First-principles data

crystal, space group, system, method, remark, result
monoclinic ZrO2, No. 14, "point defect As_{O}, O site, CN = 3 (Zr), d_avg = 2.09 Å, M = 0 μB (q = +3), 1 μB (q = +2), metastable at q = +3", hybrid DFT (HSE06), it has rearranged away from the named sites; one charge is never the lowest (negative U), offset ΔQ of the potential energy curve minima for charge states +3 and +2 4.89 amu^½ Å; maximum atomic displacement between charge states +3 and +2 0.54 angstrom
amorphous In-Ga-Zn-O (In:Ga:Zn = 2:3:1), -, "Ga atom (bonded to 4 O; 3.90 Å from the defect) at an O vacancy holding one H (charge +1; as H on metal; the missing O was bonded to 1 In, 1 Ga and 1 Zn; nearest metals In at 1.7 Å, Zn at 2.1 Å, Ga at 2.4 Å, In at 3.2 Å and In at 3.4 Å)", HSE06 on r²SCAN geometries, such values missed their lab check; a learned potential made the glass; includes a lasting rearrangement of the glass, ⁷¹Ga C_Q 20.8 MHz
lone Cr adatom at a square-microfaceted A step on Ag(111), -, -, transition-state theory on PBEsol with r²SCAN+rVV10's prefactor, "the same calculation in r2SCAN+rVV10 missed its lab check on barriers; only a scale, as the barrier is under 3 kT", hop frequency per pathway on the terrace at 25 °C 1.8e+11 s⁻¹; hop frequency per pathway on the terrace at 100 °C 2.7e+11 s⁻¹; hop frequency per pathway on the terrace at 250 °C 4.5e+11 s⁻¹; hop frequency per pathway on the terrace at 400 °C 5.9e+11 s⁻¹
Al2SbAs, P-4m2, "Br on As's site, an ordered alloy", r²SCAN+rVV10 with HSE06 band edges, "spin-orbit coupling matters here, and is left out", (+/2+) CTL above the VBM 1.17 eV; (+/2+) CTL below the CBM 0.16 eV
α-cristobalite SiO2(101) slab with single (Q3) silanols at a coverage of 4.9 nm⁻², -, "C atom (in C4H12NO3Si; bonded to 3 H and C; one of 2 alike) of the adsorbed product of the step O-SiH2(NEt2)* + O3 → O-SiH(NEt2)(OOOH)* (earlier: SiH2(NEt2)2 binds at O-H and loses NEt2 as HNEt2), surface concentration Γ = 0.61 nm⁻²", r²SCAN on r²SCAN+rVV10 geometries, the product may have lower forms, "ground-state partial charge on C from Bader analysis 0.00 e; final-state partial charge on C from Bader analysis, including the charge of the core hole -1.10 e; adsorbate's uptake of Bader electrons in response to core ionisation (overstates the charge transfer) 0.06; spread of the C 1s initial-state shifts across like atoms (highest minus lowest) 0.26 eV"
AlH3(N(CH3)3) adsorbed on Al-terminated γ-TiAl(110) precovered with 3.7 CH3CH(CH3)O per nm², -, 1.37 nm² cell, RPBE//rev-vdW-DF2, "the same calculation in rev-vdW-DF2 missed its lab check on clean surfaces; the layer rearranges into a higher form than its reference, and a lower one may exist; it may split as it lands; the search may have missed a lower arrangement of the layer", "adsorption energy E_ads (negative = bound) 1.38 eV; E_ads − E_ads(clean surface), positive if weaker 2.41 eV"
gaseous BF3(OMe2), -, name: (dimethyl ether)trifluoroboron, G0W0@ωB97X-D3(BJ)//ωB97X-D3(BJ), -, "binding energy of occupied level 7 counted down from the HOMO, degenerate levels counted once 16.0 eV; binding energy of occupied level 8 counted down from the HOMO, degenerate levels counted once 17.7 eV; binding energy of occupied level 9 counted down from the HOMO, degenerate levels counted once 18.2 eV; binding energy of occupied level 10 counted down from the HOMO, degenerate levels counted once 18.2 eV; binding energy of occupied level 11 counted down from the HOMO, degenerate levels counted once 18.8 eV; binding energy of occupied level 12 counted down from the HOMO, degenerate levels counted once 19.8 eV"
"rearranged form of bare monoclinic HfO2(001), then modified (O replaced by 2 F: 2.8 per nm²)", -, "recoil ejection of HfF2 from the surface, kick along the outward normal to the group HfF2 as a whole with ligands that it shared with its neighbours, which has 4 Hf-O and 2 F-Hf bonds to the surface and whose Hf lies 1.21 Å below the highest atom, 1.06 nm² cell at 0 K, one trajectory after a recoil of 21.6 eV, the departing fragment being the kicked atoms with any ligands that hung on them, less any that have broken away", r²SCAN molecular dynamics, -, kinetic energy associated with the fragment's normal velocity at 113.37 fs 4.82 eV; kinetic energy associated with the fragment's normal velocity at 140.59 fs 3.82 eV; kinetic energy associated with the fragment's normal velocity at 169.65 fs 2.84 eV; kinetic energy associated with the fragment's normal velocity at 201.2 fs 2.59 eV
the reaction N2H4* → NH2NH* + H* on Rh(111) precovered with 1.3 hfac per nm², -, "1.57 nm² cell, hfac: hexafluoroacetylacetonate", RPBE//rev-vdW-DF2, not checked against measurements, energy of reaction with all species adsorbed separately -0.12 eV
interstitial H near the interface of amorphous SiO2 on β-Ga2O3(-201), -, "5.2 Å into the β-Ga2O3 from interface 2, bonded to 1 O at charge +1, bonded to 2 Ga at charge -1", hybrid DFT (HSE06), "one site in one model; the H stays a proton, with its electrons on the stack's own atoms; this method missed its lab check", "effective correlation energy U (negative for negative-U behavior), charge state 0 -1.39 eV"
the reaction AlH(CH3)2* → AlH(CH3)* + CH3* on Al/Ni-terminated NiAl(110) precovered with 1.2 iPr-amd per nm², -, "1.64 nm² cell, iPr-amd: N,N'-diisopropylacetamidinate", harmonic transition-state theory on RPBE//rev-vdW-DF2, -, "log₁₀ of the forward rate constant kf (s⁻¹) at 200 °C 5.7; log₁₀ of the forward rate constant kf (s⁻¹) at 300 °C 6.8; log₁₀ of the forward rate constant kf (s⁻¹) at 400 °C 7.6; lg(k_rev/s⁻¹) at 300 °C, site-normalised, unit coverages 9.5; common logarithm of the reaction probability per surface collision from the gas phase at 300 °C, layer blocking not included -5.9"
gaseous IrCp(CO)(py), -, name: carbonyl(cyclopentadienyl)(pyridine)iridium, binary-encounter-Bethe (BEB) theory on G0W0 levels//ωB97X-D3(BJ), not checked against measurements, peak electron-impact total ionization cross section (TICS) 38.3 Å²; position of the maximum in the electron ionisation cross-section 72 eV
pristine RuAl(110), -, "ordered monolayer of C6H6O (R-OH → RO* + ½ H2, R = phenyl), packing density 3.19 molecules/nm², 2 per supercell", BEEF-vdW on rev-vdW-DF2 geometries, "not checked against measurements; r2SCAN+rVV10's magnetism here may be an artefact; a ring has leant over, and binds through its carbons", "ΔE_rxn per molecule (vs uncoated surface + gas, negative if favourable) -0.87 eV"
diamond cubic Si, Fd-3m, "Au on Si's site next to N on Si's site, in its lowest form at each charge", DFT (r2SCAN), -, "relaxation volume (charge state -1, electron reservoir at the VBM) -17.9 Å³; V_rel (q = -1, EF = CBM) -15.0 Å³; (dE_f/dε_∥)_min over orientations, (001) biaxial strain, tension positive, q = -1, EF = E_VBM 87 meV/%; biaxial strain coefficient of the defect formation energy ((001) plane, tensile positive), highest value over all orientations, charge state -1, Fermi energy at the valence-band edge 162 meV/%; minimum ∂E_form/∂ε over orientations, uniaxial tension along [110] with lateral relaxation, charge state -1, Fermi level at Ev 29 meV/%; max ∂E_form/∂ε for [110] uniaxial stress, tension positive, maximum taken over orientations, charge state q = -1, εF = VBM 123 meV/%"
amorphous In-Ga-Zn-O (In:Ga:Zn = 5:1:6), -, "O atom (neighbours Zn at 2.00 Å (which has 4 O), Zn at 2.02 Å (4 O), In at 2.20 Å (6 O), In at 2.50 Å (5 O)), melt-quench model no. 6, without defects, 1 eV smearing, energy calibration from the experimental ZnO peak position", r²SCAN with a full core hole, such values missed their lab check; a learned potential made the glass, "O K-edge absorption threshold (taken at a cross-section of 0.25 Mb) 531.57 eV; E_centroid (O K-edge XAS, 528–548 eV) 537.99 eV; O K-edge NEXAFS peak position (1st of 3) 534.5 eV; position of the 2nd of 3 oxygen K-edge absorption peaks 536.8 eV; O K-edge absorption peak energy (3rd of 3 peaks) 545.4 eV"
ligand dissociation step Ir(acac)2* → Ir(acac)* + acac* over Ir(100), -, acac: acetylacetonate, optB88-vdW//rev-vdW-DF2, "the same calculation in rev-vdW-DF2 missed its lab check; the barrier may be far too high, as the path may not begin at the reactant's lowest pose", "intrinsic activation energy of the surface step, from the adsorbed reactant 0.76 eV"
substitutional N on an O site near the amorphous HfO2/amorphous In3GaZn2O8 interface, -, "site with 3 In and 1 Zn neighbors in amorphous In3GaZn2O8, 2.6 Å away from interface 1", hybrid DFT (HSE06), one site in one model; includes a wider rearrangement of the stack; this method missed its lab check, "effective correlation energy U (negative for negative-U behavior), charge state +1 0.29 eV; effective correlation energy U (negative for negative-U behavior), charge state 0 -0.55 eV"
"cleavage of the Si-N bond of Si(NHSiH3)2F-NHSiH3, a cluster model of Si3N4, by ethanoic acid in aqueous solution", -, "3 extra explicit H2O, [etchant] = 1 M, associative pathway", PBE0-D3(BJ)/SMD//B3LYP-D4, this method missed its lab check; ωB97M-V's Si-N barriers are far below those from measured etch rates, "maximum Gibbs energy rise from the reactants or any minimum to a later transition state at 25 °C 54.8 kJ/mol; log₁₀(k_TST/s⁻¹) per bond (25 °C, [etchant] = 1 M) 3.2"
sapphire (Al2O3), -, "point defect Sc_{Al}, M_tot = 0 μ_B at q = 0, M_tot = 1 μ_B at q = -1", DD-r²SCAN, "such barriers missed their lab check, and real ones can be far lower", "ΔEb for electron capture, q = 0 (classical, from potential energy curves along the configuration coordinate) 0.02 eV; Marcus barrier for conduction-band electron capture by the 0 charge state 0.01 eV"
"heterobilayer of SnSSe over SnS2, stacked AbC BaC, with atomic planes Se, Sn, S from the bottom up in the upper layer", -, "anion positions in capital letters, lowest plane first, strained to remove the lattice mismatch", r²SCAN+rVV10, not checked against measurements, valence band maximum at the Γ point with respect to the top-surface vacuum level -6.541 eV; fraction of the VBM state localized on layer 1 from the bottom 0.00 %; fraction of the VBM state localized on layer 2 from the bottom 100 %; conduction band minimum at M relative to the top vacuum level -5.525 eV; layer-projected weight of the conduction band minimum (CBM) on layer 1 from the bottom 88 %; layer-projected weight of the conduction band minimum (CBM) on layer 2 from the bottom 12 %
"Zn-Si co-doped h-BN-like AlN (16.7% Zn, 16.7% Si of cation sites), constrained to be planar", -, "epitaxially strained to the (0001) plane of the wurtzite phase at +2% biaxial strain, single Al32Zn8Si8N48 SQS", DFT (LDA), not checked against measurements, relative energy with respect to the wurtzite film 350.5 meV per formula unit
clean (111) surface of platinum, -, "Si atom (in SiH2; bonded to 2 H, and to 2 Pt of the surface) of the adsorbed product of the step SiH2Cl* → SiH2* + Cl* (earlier: SiH2Cl2 dissociates at its bond to Cl), surface concentration Γ = 0.94 nm⁻²", RPBE ΔSCF on r²SCAN+rVV10 geometries, "its lab check passed, but had no case like this; the program warned about the relaxation's electronic state; the product may have lower forms", "EB(Si 2p3/2) (EF = 0, calibrated to one experimental line) 99.38 eV"
amorphous In-Ga-Zn-O (In:Ga:Zn = 1:2:1), -, "Ga atom (bonded to 4 O; 3.16 Å from the defect) at an O vacancy (charge +2; the missing O was bonded to 1 In and 2 Ga; nearest metals In at 2.4 Å, Ga at 2.4 Å, Zn at 2.7 Å, Zn at 2.8 Å and Zn at 3.0 Å)", DFT (r2SCAN), "such values missed their lab check; a learned potential made the glass; the sign means little, as η is near 1", ⁷¹Ga C_Q -10.3 MHz; electric-field-gradient (EFG) asymmetry η 0.97
ZrHfO4, No. 7, "point defect Si_{Hf}, total magnetic moment 0 μB for q = 0 and 1 μB for q = -1, metastable configuration at q = -1", DFT (r2SCAN), it has rearranged away from the named sites; from an extrapolated curve; such values missed their lab check, "Franck–Condon relaxation energy in charge state -1 after a vertical transition from charge state 0 0.91 eV; electron–phonon coupling strength (Huang–Rhys factor) in charge state -1, from the geometry of charge state 0 23"